Simulation summary

The (11-20) surface of titanium silver telluride (Ti3AgTe6) [R-3, no. 148] (13.1 Å thick) was studied in HSE06 (remark: doubtful: it includes the strain energy of another functional's geometry), where its E_surf equals 0.32 J m-2.